compound, space group, functional, remark, result
rhombohedral Ac3CmZr4O14, No. 166, HSE06, -, calculated direct band gap 5.09 eV; calculated Eg (with SOC) 4.65 eV
trigonal bismuth gallium tungsten oxide BiGaWO6, No. 163, HSE06, -, calculated direct band gap 2.78 eV; calculated Eg (with SOC) 2.34 eV; calculated smallest direct gap including spin–orbit coupling (SOC) 2.69 eV
monoclinic praseodymium dysprosium chromium nitride PrDyCrN4, No. 11, r2SCAN, 4f levels left out, calculated direct band gap 1.62 eV
trigonal Tl2Sn(PO4)2, No. 147, HSE06, -, calculated direct band gap 5.05 eV; calculated Eg (with SOC) 4.80 eV; calculated smallest direct gap including spin–orbit coupling (SOC) 4.90 eV
monoclinic calcium aluminum titanium oxide Ca2AlTiO5, No. 9, HSE06, -, calculated direct band gap 1.98 eV
cubic potassium thulium plutonium oxide K2TmPuO6, No. 225, HSE06, 4f levels left out, calculated direct band gap 3.14 eV
rhombohedral barium bismuth aluminum oxide Ba6Bi2Al12O27, No. 146, HSE06, -, calculated direct band gap 4.72 eV; calculated Eg (with SOC) 4.15 eV; calculated smallest direct gap including spin–orbit coupling (SOC) 4.15 eV
orthorhombic barium ferrate, No. 62, HSE06, -, calculated direct band gap 3.29 eV